Task: estimate the r²SCAN result for ordered Sc0.5In0.5N (P3m1, trigonal) (-2.4% uniaxial deformation along [0001]).
Answer: mean atomic volume 14.7 Å³ per atom